Relaxed structures from a DFT study of interstitial O near the interface of HfO2/SiO2 on Si(001)

They can include metastable forms and reference structures, such as a clean host or a free molecule. Learned potentials proposed many of the starting structures, and made any amorphous part.

A periodic cell (H4Hf33O131Si122), relaxed in r2SCAN:
290
Lattice="10.8885 0 0 0 10.8885 0 1.0762 -0.3654 37.9438" pbc="T T T"
O 2.863 2.724 0.135
O 8.325 8.107 0.19
Si 4.041 3.851 0.277
Si 9.468 9.264 0.253
Si 1.597 1.73 0.405
Si 2.009 7.042 0.362
Si 4.111 9.381 0.404
Si 7.206 6.967 0.485
Si 7.518 1.793 0.552
Si 9.189 3.572 0.591
Si 0.248 8.14 1.529
Si 2.831 0.044 1.597
Si 5.681 2.773 1.64
Si 8.489 0.014 1.702
Si 3.033 5.457 1.709
Si 5.639 8.189 1.732
Si 0.107 2.758 1.843
Si 8.313 5.377 1.783
Si 4.278 1.368 2.96
Si 9.791 6.785 2.983
Si 1.537 9.522 2.985
Si 7.041 9.565 3.035
Si 1.567 4.149 3.059
Si 6.933 4.094 3.146
Si 4.348 6.795 3.117
Si 9.79 1.286 3.182
Si 5.633 0.016 4.371
Si 2.935 2.726 4.362
Si 8.354 2.696 4.429
Si 0.218 5.479 4.428
Si 2.917 8.179 4.374
Si 8.41 8.155 4.355
Si 5.65 5.455 4.521
Si 0.262 10.825 4.48
Si 1.613 1.359 5.776
Si 6.985 1.351 5.77
Si 4.257 4.066 5.788
Si 9.738 4.079 5.764
Si 1.572 6.833 5.77
Si 7.064 6.823 5.792
Si 4.29 9.53 5.752
Si 9.741 9.485 5.783
Si 8.365 -0.019 7.1
Si 0.218 2.713 7.119
Si 5.641 2.716 7.128
Si 2.912 5.454 7.12
Si 5.666 8.175 7.125
Si 2.955 0.003 7.15
Si 8.396 5.435 7.153
Si 0.209 8.145 7.154
Si 9.722 1.342 8.462
Si 4.32 1.364 8.514
Si 1.564 4.098 8.481
Si 7.004 4.066 8.491
Si 4.297 6.788 8.475
Si 9.747 6.792 8.529
Si 1.575 9.511 8.492
Si 7.032 9.531 8.493
Si 11.057 -0.04 9.821
Si 8.354 2.685 9.841
Si 2.956 2.766 9.827
Si 2.955 8.153 9.844
Si 5.697 0.006 9.86
Si 5.647 5.429 9.851
Si 11.1 5.424 9.877
Si 8.37 8.162 9.87
Si 1.564 1.359 11.064
Si 9.688 4.063 11.189
Si 1.587 6.798 11.212
Si 6.986 6.801 11.212
Si 4.359 9.506 11.184
Si 7.037 1.335 11.278
Si 4.316 4.087 11.264
Si 9.709 9.518 11.265
Si 2.961 0.044 12.381
Si 11.07 2.637 12.431
Si 5.681 2.705 12.638
Si 8.33 5.44 12.559
Si 2.964 5.494 12.606
Si 5.687 8.166 12.634
Si 11.112 8.15 12.576
Si 8.335 -0.06 12.701
Si 1.54 4.01 13.724
Si 1.667 9.583 13.753
Si 4.293 1.26 13.887
Si 9.796 1.308 13.927
Si 9.725 6.786 13.915
Si 7 4.106 14.015
Si 4.249 6.908 14.044
Si 7.017 9.455 14.172
Si 2.658 2.457 15.032
Si 10.926 5.156 15.057
Si 0.561 0.16 15.176
Si 8.712 2.949 15.166
Si 3.278 8.76 15.236
Si 5.101 10.378 15.24
Si 5.838 5.752 15.306
Si 8.258 7.802 15.479
O 1.588 1.359 15.614
O 9.827 4.065 15.698
O 7.064 6.73 15.76
H 0.798 5.826 16.136
O 3.193 3.233 16.359
O 8.111 2.148 16.463
H 5.359 -0.045 16.633
O 11.19 10.221 16.575
O 5.085 5.429 16.716
O 2.496 8.654 16.708
O 8.93 8.004 16.973
Si 1.272 9.338 17.558
O 1.084 3.892 17.826
Si 2.637 3.322 17.874
O 6.477 3.588 17.858
Si 7.809 2.681 17.961
O 10.04 5.838 18.05
Si 5.299 4.668 18.116
Si 9.8 7.445 18.24
O 11.235 8.19 18.227
O 9.228 3.374 18.413
Si 10.525 4.348 18.435
O 2.682 1.865 18.541
O 3.811 4.195 18.605
O 1.914 10.251 18.729
O 7.375 1.508 18.95
O 5.92 5.595 19.288
Si 2.049 0.767 19.533
O 8.999 7.736 19.649
O 0.564 1.341 19.89
O 6.666 10.102 19.991
O 10.951 4.286 20.067
Si 7.515 0.587 20.262
O 9.12 0.357 20.427
O 10.957 5.682 20.566
Si 6.424 5.245 20.794
O 2.921 0.607 20.877
O 7.903 4.639 21.002
Si 10.383 1.123 21.064
Si 9.196 8.052 21.24
Hf 5.993 8.847 21.331
O 5.336 4.213 21.46
O 6.406 6.718 21.501
O 10.38 9.016 21.549
O 7.054 1.256 21.648
O 3.275 5.796 21.674
Hf 9.79 4.618 21.811
O 10.042 2.498 21.925
O 4.142 8.273 21.896
O 7.858 8.653 22.063
O 2.894 3.178 22.161
Si 3.924 4.407 22.201
O 9.316 6.691 22.178
O 1.548 7.739 22.167
O 11.03 0.337 22.331
Si 3.01 7.22 22.38
O 5.369 10.333 22.585
Hf 3.16 1.079 22.787
Hf 0.684 9.284 23.119
O 11.319 4.854 23.192
O 2.571 10.004 23.295
Hf 7.575 6.702 23.361
Hf 6.581 0.888 23.547
O 4.912 2.003 23.602
O 1.604 1.864 23.729
O 6.484 5.061 23.832
Hf 10.436 1.604 23.944
O 3.857 4.64 23.859
O 8.879 4.896 23.923
O 8.404 2.013 24.012
O 5.868 7.667 24.044
O 3.34 7.245 24.057
Hf 4.423 9.242 24.134
Hf 1.867 3.869 24.196
O 10.633 -0.233 24.726
Hf 10.429 6.074 24.749
O 11.456 7.871 24.663
O 8.719 7.492 24.823
O 6.223 10.183 24.894
Hf 7.516 3.646 25.007
Hf 5.04 5.967 24.996
O 3.721 0.372 25.064
O 11.009 3.107 25.272
O 1.378 5.52 25.495
O 6.588 1.706 25.56
Hf 4.552 2.235 25.735
O 2.727 3.046 25.917
O 5.596 4.05 25.93
Hf 2.153 7.356 26.013
O 3.716 8.809 26.039
O 6.691 6.313 26.337
O 3.759 6.057 26.515
O 8.607 9.802 26.536
O 9.784 6.022 26.622
Hf 6.822 -0.213 26.76
Hf 8.292 7.621 26.811
Hf 10.526 10.462 26.777
O 1.459 0.81 26.852
O 7.999 3.79 26.904
O 1.276 9.153 26.872
Hf 3.021 10.508 26.913
O 9.926 1.488 27.041
Hf 0.936 2.747 27.165
O 4.696 0.913 27.36
O 6.493 8.849 27.566
Hf 6.504 4.94 27.891
O 9.966 7.965 28.041
O 1.95 6.943 28.079
O 7.266 1.159 28.199
O 10.386 3.941 28.214
O 2.234 3.825 28.328
Hf 8.872 2.525 28.38
O 4.902 3.686 28.445
Hf 3.372 5.505 28.497
O 8.016 6.193 28.56
Hf 9.949 5.879 28.762
O 5.22 6.413 28.853
O 2.769 9.752 28.872
O 10.619 10.363 28.869
Hf 0.828 8.541 28.98
Hf 5.595 1.903 29.207
O 0.923 1.894 29.351
O 7.292 3.495 29.406
Hf 5.757 8.353 29.393
O 5.406 10.511 29.67
O 3.724 1.533 29.899
O 11.072 6.958 30.12
Hf 2.355 2.996 30.204
O 9.274 1.908 30.275
O 2.911 5.137 30.387
O 7.372 8.222 30.371
Hf 3.602 10.389 30.526
Hf 10.894 0.515 30.581
O 9.53 4.69 30.749
O 4.398 8.495 30.894
O 0.913 9.387 30.887
O 5.846 2.524 31.241
Hf 7.922 3.267 31.395
O 1.939 0.88 31.606
O 1.05 3.715 31.654
Si 7.704 8.424 31.939
Si 10.571 4.527 31.964
O 3.496 3.401 32.076
O 7.066 4.949 32.077
Hf 11.158 7.889 32.138
O 9.166 7.864 32.202
O 9.875 0.112 32.272
O 2.388 7.234 32.261
O 7.454 9.973 32.307
Si 4.825 2.617 32.514
Hf 2.508 5.207 32.459
O 7.803 1.728 32.629
O 11.228 5.837 32.63
O 3.2 9.856 32.703
O 6.496 7.611 32.761
Si 8.403 0.266 32.916
O 4.252 1.133 32.884
O 4.718 5.964 32.945
Si 2.737 0.494 32.993
Hf 4.048 7.973 32.96
O 9.757 3.609 33.067
Si 6.367 5.958 33.093
O 5.436 3.328 33.85
O 11.188 8.735 33.932
O 1.914 0.793 34.314
O 2.431 5.21 34.421
O 8.258 0.079 34.539
O 7.176 5.85 34.507
Si 9.975 3.451 34.727
O 3.407 7.631 34.82
O 11.5 2.898 35.072
O 9.249 7.477 35.242
O 3.48 2.549 35.331
O 8.781 2.522 35.258
O 9.63 4.925 35.283
Si 1.947 1.97 35.441
Si 5.107 2.805 35.374
Si 2.434 6.464 35.439
Si 10.747 8.147 35.36
O 6.192 1.577 35.521
Si 8.476 6.07 35.47
Si 7.806 1.251 35.553
O 11.815 6.991 35.731
O 5.436 3.81 36.619
O 10.799 9.23 36.603
O 1.855 1.275 36.904
O 2.861 5.887 36.901
O 7.854 5.998 36.97
O 8.153 0.781 37.051
H 5.839 9.586 37.139
H 10.754 3.632 37.209
O 4.106 7.878 37.874

A periodic cell (H4Hf33O131Si122), relaxed in r2SCAN:
290
Lattice="10.8885 0 0 0 10.8885 0 1.0762 -0.3654 37.9438" pbc="T T T"
O 2.854 2.739 0.134
O 8.316 8.122 0.188
Si 4.032 3.865 0.28
Si 9.459 9.28 0.255
Si 1.59 1.744 0.41
Si 2.001 7.057 0.37
Si 4.103 9.394 0.402
Si 7.199 6.981 0.49
Si 7.511 1.807 0.559
Si 9.182 3.588 0.593
Si 0.241 8.158 1.531
Si 2.827 0.059 1.598
Si 5.674 2.79 1.642
Si 8.484 0.03 1.705
Si 3.028 5.472 1.712
Si 5.632 8.206 1.732
Si 0.101 2.775 1.845
Si 8.309 5.394 1.785
Si 4.271 1.385 2.962
Si 9.785 6.803 2.985
Si 1.531 9.54 2.985
Si 7.033 9.582 3.036
Si 6.928 4.111 3.146
Si 1.561 4.167 3.061
Si 4.343 6.813 3.117
Si 9.784 1.304 3.183
Si 5.628 0.035 4.372
Si 2.928 2.745 4.363
Si 8.348 2.714 4.428
Si 0.214 5.498 4.429
Si 2.912 8.197 4.372
Si 8.403 8.174 4.356
Si 5.646 5.475 4.521
Si 0.258 10.844 4.479
Si 1.607 1.378 5.775
Si 6.98 1.37 5.769
Si 4.252 4.088 5.787
Si 9.733 4.098 5.762
Si 7.058 6.843 5.791
Si 1.569 6.854 5.769
Si 4.284 9.549 5.75
Si 9.736 9.505 5.781
Si 2.95 0.022 7.147
Si 8.362 0.004 7.098
Si 0.213 2.733 7.118
Si 5.635 2.736 7.125
Si 2.91 5.478 7.119
Si 8.392 5.455 7.15
Si 0.205 8.166 7.15
Si 5.66 8.196 7.123
Si 4.313 1.384 8.508
Si 9.715 1.366 8.464
Si 1.562 4.121 8.474
Si 6.998 4.087 8.486
Si 4.294 6.813 8.48
Si 9.744 6.813 8.522
Si 1.569 9.533 8.489
Si 7.028 9.552 8.486
Si 5.695 0.028 9.85
Si 11.054 -0.016 9.819
Si 8.345 2.711 9.841
Si 2.952 2.789 9.819
Si 2.949 8.182 9.845
Si 5.648 5.449 9.851
Si 11.097 5.446 9.867
Si 8.366 8.183 9.861
Si 1.559 1.388 11.06
Si 9.685 4.09 11.181
Si 1.581 6.819 11.204
Si 6.992 6.821 11.209
Si 4.358 9.539 11.18
Si 7.023 1.358 11.274
Si 4.315 4.103 11.258
Si 9.7 9.54 11.255
Si 2.973 0.094 12.378
Si 11.056 2.661 12.423
Si 5.672 2.725 12.646
Si 2.959 5.507 12.589
Si 8.346 5.469 12.563
Si 5.683 8.185 12.616
Si 11.105 8.174 12.563
Si 8.322 -0.038 12.688
Si 1.528 4.035 13.709
Si 1.671 9.613 13.709
Si 4.274 1.308 13.927
Si 9.776 1.331 13.916
Si 9.735 6.821 13.933
Si 7.017 4.121 14.004
Si 4.253 6.912 14.018
Si 6.997 9.481 14.154
Si 0.55 0.177 15.128
Si 2.614 2.505 15.068
Si 10.941 5.185 15.069
Si 8.723 2.978 15.183
Si 3.267 8.755 15.184
Si 5.08 10.389 15.234
Si 5.848 5.757 15.28
Si 8.233 7.843 15.463
O 1.558 1.374 15.612
O 9.843 4.09 15.673
O 7.05 6.758 15.751
H 0.842 5.805 16.156
O 3.051 3.325 16.4
O 8.153 2.225 16.517
O 11.157 10.196 16.495
H 5.346 -0.071 16.638
O 2.448 8.589 16.627
O 5.106 5.376 16.679
O 8.882 8.081 16.964
Si 1.255 9.327 17.469
Si 7.886 2.745 18.026
Si 2.617 3.372 17.959
O 6.53 3.626 17.965
O 10.03 5.906 17.989
O 1.099 3.982 18.096
Si 5.317 4.686 18.113
Si 9.773 7.495 18.199
O 11.208 8.238 18.21
O 2.724 1.881 18.548
O 9.283 3.449 18.503
O 3.848 4.21 18.627
Si 10.533 4.5 18.646
O 1.959 10.258 18.576
O 7.479 1.519 18.969
O 5.88 5.692 19.258
Si 2.089 0.719 19.457
O 9.011 7.735 19.643
O 0.602 1.277 19.84
O 6.704 10.083 19.953
Si 7.578 0.546 20.241
O 10.739 4.778 20.223
O 9.175 0.241 20.41
Si 6.402 5.251 20.73
O 2.932 0.401 20.786
O 7.865 4.575 20.849
Si 10.433 1.038 21.012
Si 9.203 7.996 21.239
Hf 6.025 8.806 21.275
O 5.45 4.163 21.44
O 6.454 6.686 21.494
O 7.147 1.207 21.643
O 3.497 5.755 21.62
O 10.382 8.947 21.605
O 3.218 2.935 21.688
Hf 9.609 4.458 21.725
O 10.036 2.432 21.827
O 4.207 8.224 21.965
Si 3.979 4.267 22.095
O 9.304 6.576 22.091
O 1.647 7.746 22.077
O 7.871 8.603 22.064
O 11.127 0.316 22.297
Si 3.064 7.122 22.363
Hf 3.176 1.129 22.611
O 5.485 10.249 22.561
O 1.541 5.067 22.712
Hf 0.782 9.249 23.076
O 11.101 4.762 23.261
O 2.642 10.001 23.267
Hf 7.552 6.676 23.361
Hf 6.648 0.824 23.525
O 4.954 1.873 23.558
O 1.667 2.051 23.563
O 3.881 4.395 23.783
O 6.496 5.007 23.815
Hf 10.522 1.609 23.904
O 8.479 2.017 24.003
O 8.872 4.894 23.966
O 3.339 7.124 24.049
O 5.863 7.589 24.071
Hf 4.44 9.204 24.085
Hf 1.856 3.939 24.407
O 11.481 7.868 24.625
O 10.704 -0.188 24.729
Hf 10.328 6.152 24.81
O 8.693 7.519 24.823
O 6.196 10.156 24.906
Hf 7.523 3.605 25.025
Hf 5.014 5.862 24.956
O 3.677 0.353 25.101
O 11.043 3.012 25.337
O 6.621 1.672 25.531
O 1.258 5.539 25.573
Hf 4.547 2.164 25.657
O 5.596 3.994 25.924
O 2.763 3.015 26.008
Hf 2.164 7.352 26.015
O 3.709 8.775 26.004
O 6.658 6.287 26.326
O 3.718 5.97 26.479
O 8.598 9.806 26.526
O 9.692 6.02 26.644
Hf 6.807 -0.206 26.765
Hf 8.232 7.634 26.837
Hf 10.524 10.455 26.774
O 1.463 0.774 26.905
O 7.986 3.778 26.922
O 1.267 9.126 26.867
Hf 3.031 10.482 26.906
O 9.924 1.463 27.116
O 4.723 0.9 27.347
Hf 0.928 2.694 27.258
O 6.491 8.846 27.576
Hf 6.482 4.934 27.889
O 9.941 7.953 28.045
O 1.973 6.951 28.08
O 7.253 1.158 28.211
O 10.363 3.947 28.236
Hf 8.852 2.524 28.406
O 2.205 3.827 28.374
O 4.884 3.707 28.478
Hf 3.366 5.495 28.511
O 7.967 6.207 28.578
Hf 9.902 5.877 28.793
O 5.194 6.428 28.837
O 2.767 9.722 28.878
O 10.619 10.345 28.874
Hf 11.709 8.528 28.98
Hf 5.574 1.908 29.203
O 0.913 1.887 29.373
O 7.273 3.495 29.422
Hf 5.739 8.356 29.406
O 5.388 10.502 29.672
O 3.707 1.525 29.897
O 11.06 6.947 30.12
Hf 2.349 2.994 30.236
O 9.265 1.906 30.296
O 2.916 5.134 30.407
O 7.354 8.223 30.384
Hf 3.584 10.38 30.53
Hf 10.879 0.498 30.59
O 9.507 4.698 30.761
O 4.388 8.491 30.911
O 0.907 9.377 30.891
O 5.827 2.516 31.248
Hf 7.9 3.261 31.411
O 1.924 0.878 31.614
O 1.032 3.719 31.665
Si 10.552 4.53 31.975
Si 7.689 8.419 31.952
O 3.479 3.392 32.099
O 7.045 4.944 32.087
Hf 11.146 7.888 32.147
O 9.153 7.86 32.203
O 9.857 0.097 32.278
O 2.374 7.233 32.273
O 7.436 9.966 32.327
Si 4.813 2.609 32.526
Hf 2.495 5.208 32.475
O 7.788 1.72 32.64
O 11.212 5.839 32.64
O 3.18 9.852 32.71
O 6.482 7.605 32.773
Si 8.388 0.259 32.929
O 4.24 1.125 32.892
Si 2.723 0.49 33.002
O 4.701 5.961 32.962
Hf 4.035 7.973 32.974
O 9.737 3.611 33.074
Si 6.351 5.953 33.106
O 5.429 3.324 33.855
O 11.174 8.738 33.936
O 1.901 0.795 34.321
O 2.414 5.214 34.435
O 7.165 5.846 34.517
O 8.249 0.078 34.553
Si 9.961 3.454 34.735
O 3.391 7.635 34.83
O 11.488 2.9 35.072
O 9.234 7.481 35.243
O 8.767 2.526 35.265
O 3.469 2.552 35.332
O 9.619 4.929 35.29
Si 1.936 1.974 35.446
Si 5.097 2.807 35.382
Si 10.731 8.154 35.365
O 6.18 1.577 35.531
Si 8.464 6.074 35.478
Si 2.417 6.469 35.451
Si 7.794 1.253 35.564
O 11.798 6.997 35.739
O 5.427 3.819 36.619
O 10.786 9.242 36.602
O 1.846 1.283 36.91
O 2.846 5.896 36.912
O 7.845 6.007 36.978
O 8.145 0.788 37.061
H 5.829 9.596 37.134
H 10.745 3.646 37.209
O 4.098 7.891 37.874

A periodic cell (H4Hf33O131Si122), relaxed in r2SCAN:
290
Lattice="10.8885 0 0 0 10.8885 0 1.0762 -0.3654 37.9438" pbc="T T T"
O 2.881 2.727 0.123
O 8.343 8.107 0.177
Si 9.486 9.265 0.242
Si 4.058 3.856 0.264
Si 1.617 1.733 0.403
Si 2.028 7.045 0.351
Si 4.129 9.382 0.39
Si 7.536 1.798 0.549
Si 7.224 6.969 0.479
Si 9.21 3.578 0.583
Si 0.271 8.148 1.519
Si 2.857 0.049 1.589
Si 5.703 2.785 1.632
Si 8.514 0.021 1.692
Si 3.057 5.465 1.698
Si 5.66 8.198 1.723
Si 0.13 2.768 1.836
Si 8.338 5.385 1.776
Si 4.303 1.378 2.953
Si 9.816 6.795 2.976
Si 1.562 9.531 2.976
Si 7.066 9.575 3.025
Si 6.958 4.104 3.139
Si 1.593 4.16 3.051
Si 4.373 6.805 3.107
Si 9.815 1.295 3.174
Si 8.438 8.169 4.348
Si 5.664 0.031 4.363
Si 2.963 2.74 4.355
Si 8.382 2.708 4.421
Si 0.249 5.493 4.421
Si 2.946 8.192 4.365
Si 5.679 5.471 4.514
Si 0.292 10.839 4.472
Si 4.322 9.545 5.742
Si 1.643 1.374 5.769
Si 7.016 1.365 5.764
Si 4.287 4.084 5.782
Si 9.769 4.092 5.755
Si 1.605 6.848 5.763
Si 7.094 6.838 5.785
Si 9.772 9.5 5.775
Si 2.991 0.021 7.14
Si 8.401 0.001 7.095
Si 0.252 2.731 7.113
Si 5.675 2.734 7.12
Si 2.949 5.477 7.117
Si 8.431 5.452 7.144
Si 0.245 8.163 7.145
Si 5.7 8.196 7.119
Si 4.353 1.384 8.506
Si 9.757 1.363 8.46
Si 1.601 4.12 8.473
Si 7.04 4.085 8.482
Si 4.335 6.814 8.476
Si 9.785 6.81 8.518
Si 1.613 9.531 8.482
Si 7.069 9.551 8.486
Si 5.738 0.032 9.85
Si 11.101 -0.018 9.813
Si 8.39 2.711 9.839
Si 2.995 2.792 9.819
Si 5.694 5.452 9.845
Si 2.995 8.186 9.846
Si 11.139 5.447 9.869
Si 8.413 8.182 9.859
Si 1.603 1.387 11.058
Si 9.728 4.089 11.185
Si 1.626 6.823 11.204
Si 7.039 6.822 11.207
Si 4.403 9.546 11.184
Si 7.07 1.361 11.275
Si 4.36 4.112 11.254
Si 9.754 9.537 11.252
Si 3.019 0.104 12.385
Si 11.102 2.658 12.425
Si 5.722 2.741 12.641
Si 3.008 5.519 12.59
Si 8.388 5.47 12.568
Si 5.737 8.191 12.615
Si 11.156 8.176 12.572
Si 8.38 -0.039 12.681
Si 1.58 4.038 13.698
Si 1.722 9.62 13.721
Si 4.329 1.331 13.924
Si 9.819 1.331 13.923
Si 9.787 6.812 13.939
Si 7.054 4.132 14.016
Si 4.302 6.931 14.02
Si 7.069 9.48 14.149
Si 0.605 0.193 15.137
Si 2.67 2.527 15.074
Si 10.991 5.167 15.069
Si 8.754 2.971 15.188
Si 3.359 8.807 15.179
Si 5.168 10.421 15.213
Si 5.88 5.775 15.297
Si 8.292 7.831 15.475
O 1.614 1.392 15.607
O 9.895 4.065 15.665
O 7.093 6.765 15.768
H 0.919 5.776 16.142
O 3.079 3.348 16.418
O 8.162 2.23 16.521
O 11.24 10.235 16.525
H 5.422 -0.05 16.622
O 5.105 5.426 16.69
O 2.612 8.73 16.665
O 8.96 8.046 16.976
Si 1.351 9.366 17.481
O 6.599 3.737 17.936
O 10.117 5.83 17.909
Si 7.893 2.775 18.025
Si 2.66 3.379 17.98
Si 5.356 4.749 18.128
Si 9.925 7.42 18.13
O 11.357 8.158 18.082
O 1.148 3.971 18.177
O 9.316 3.405 18.512
O 2.737 1.878 18.554
O 3.908 4.2 18.652
Si 10.556 4.463 18.686
O 1.925 10.264 18.698
O 7.386 1.598 18.983
O 5.896 5.783 19.256
Si 2.069 0.773 19.509
O 9.334 7.602 19.66
O 0.59 1.34 19.895
O 6.692 10.099 19.857
Si 7.535 0.563 20.201
O 9.14 0.302 20.315
O 10.65 4.785 20.257
Si 6.43 5.47 20.757
O 2.926 0.569 20.851
O 0.714 7.128 20.945
Si 10.356 1.08 21.001
O 7.81 4.676 20.951
Si 9.987 7.577 21.14
Hf 5.899 9.067 21.312
O 6.528 6.996 21.39
O 5.31 4.527 21.482
O 7.034 1.107 21.631
O 3.04 5.812 21.62
O 9.953 2.443 21.849
O 4.103 8.255 21.847
Hf 9.599 4.458 21.868
O 1.487 7.967 21.865
O 9.993 8.917 21.973
O 2.997 3.158 22.104
Si 3.866 4.499 22.148
O 9.252 6.553 22.214
O 10.924 0.309 22.306
Si 2.947 7.253 22.304
O 4.961 10.518 22.583
Hf 3.214 1.057 22.737
O 7.25 9.176 22.678
O 11.329 4.849 23.091
Hf 7.428 7.201 23.325
Hf 11.367 9.418 23.316
O 2.403 9.96 23.288
Hf 6.571 0.696 23.537
O 1.562 1.874 23.593
O 4.966 1.988 23.647
O 3.826 4.736 23.793
Hf 10.386 1.649 23.906
O 6.707 5.3 23.86
O 3.067 7.325 23.944
O 8.349 1.859 23.967
O 9.047 4.456 23.999
Hf 1.853 3.848 24.136
Hf 4.247 9.251 24.139
O 5.628 7.648 24.176
O 11.353 7.796 24.589
Hf 10.324 5.946 24.719
O 10.583 -0.183 24.753
O 8.675 7.41 24.851
O 6.029 10.118 24.945
O 3.593 0.354 25.048
Hf 7.487 3.563 24.951
Hf 5.083 5.881 25.022
O 11.044 3.053 25.254
O 1.294 5.464 25.463
O 6.597 1.593 25.575
Hf 4.548 2.157 25.712
O 5.581 3.988 25.82
O 2.737 3.016 25.856
Hf 2.045 7.306 25.968
O 3.577 8.772 26.023
O 6.638 6.283 26.432
O 3.688 6.048 26.457
O 8.556 9.756 26.505
O 9.753 5.987 26.631
Hf 6.749 -0.249 26.767
O 1.166 9.116 26.849
Hf 10.442 10.453 26.832
O 1.408 0.781 26.882
O 7.95 3.726 26.871
Hf 8.252 7.567 26.855
Hf 2.959 10.474 26.912
O 9.892 1.484 27.027
Hf 0.929 2.725 27.139
O 4.682 0.807 27.342
O 6.473 8.795 27.591
Hf 6.504 4.885 27.916
O 1.875 6.896 28.049
O 9.907 7.93 28.08
O 7.251 1.101 28.219
O 10.374 3.905 28.203
O 2.243 3.778 28.296
Hf 8.846 2.5 28.374
O 4.91 3.598 28.376
Hf 3.327 5.491 28.451
O 8.007 6.129 28.602
Hf 9.945 5.837 28.775
O 5.174 6.353 28.856
O 2.716 9.699 28.856
O 10.562 10.341 28.886
Hf 11.677 8.508 28.974
Hf 5.578 1.844 29.208
O 0.904 1.872 29.362
O 7.282 3.463 29.412
Hf 5.725 8.3 29.401
O 5.365 10.458 29.673
O 3.698 1.489 29.883
O 11.069 6.926 30.126
Hf 2.345 2.971 30.188
O 9.257 1.882 30.275
O 2.875 5.111 30.35
O 7.344 8.186 30.375
Hf 3.553 10.343 30.515
Hf 10.876 0.501 30.595
O 9.531 4.656 30.745
O 4.351 8.451 30.885
O 0.899 9.364 30.879
O 5.838 2.486 31.23
Hf 7.917 3.237 31.398
O 1.928 0.851 31.61
O 1.051 3.685 31.656
Si 7.694 8.4 31.937
O 3.503 3.387 32.047
Si 10.571 4.496 31.963
O 7.06 4.926 32.072
Hf 11.153 7.861 32.135
O 9.159 7.842 32.192
O 9.869 0.104 32.289
O 2.378 7.21 32.262
O 7.453 9.951 32.303
Hf 2.508 5.185 32.445
Si 4.82 2.595 32.506
O 7.788 1.705 32.636
O 11.223 5.809 32.626
O 3.198 9.836 32.7
O 6.486 7.59 32.764
Si 8.391 0.244 32.925
O 4.242 1.121 32.891
O 4.712 5.941 32.935
Si 2.733 0.473 32.996
Hf 4.042 7.951 32.959
O 9.752 3.581 33.063
Si 6.362 5.934 33.09
O 5.432 3.313 33.837
O 11.187 8.716 33.923
O 1.914 0.773 34.319
O 2.429 5.192 34.408
O 8.241 0.056 34.547
O 7.174 5.83 34.503
Si 9.973 3.432 34.724
O 3.401 7.613 34.813
O 11.5 2.88 35.066
O 9.248 7.462 35.232
O 3.478 2.543 35.322
O 8.78 2.502 35.253
O 9.627 4.907 35.274
Si 1.949 1.956 35.44
Si 5.106 2.798 35.366
Si 2.43 6.444 35.431
Si 10.747 8.131 35.352
O 6.187 1.568 35.519
Si 8.476 6.055 35.465
Si 7.799 1.237 35.557
O 11.81 6.968 35.72
O 5.442 3.811 36.602
O 10.81 9.221 36.587
O 1.867 1.268 36.905
O 2.866 5.882 36.895
O 7.863 5.992 36.968
O 8.153 0.777 37.056
H 5.856 9.586 37.123
H 10.774 3.642 37.2
O 4.126 7.878 37.856
